First-principles data

With B2GP-PLYP-D3(BJ)//ωB97X-D3(BJ), we obtain for the gas-phase dissociative ionization e⁻ + As(OEt)3 → As(OEt)2⁺ + OEt + 2 e⁻ (remark: not checked against measurements; a structure keeps a stray imaginary mode) a thermochemical threshold energy at 0 K of 9.99 eV.
Calculations on the gas-phase ion-pair formation e⁻ + SnCl2(NMe2)2 → SnCl(NMe2)2⁺ + Cl⁻ + e⁻ with r2SCAN-D4//ωB97X-D3(BJ) (remark: not checked against measurements; a ground state's spin is unsure) yield a thermochemical threshold energy at 0 K of 7.05 eV.